Al2AuIn3Sb6 (Pmm2) | PET-MAD-S 1.6 (machine-learned potential) | bulk modulus: 48 GPa
V4W4Ta (I4/mmm) | DFT-r2SCAN | bulk modulus: 247 GPa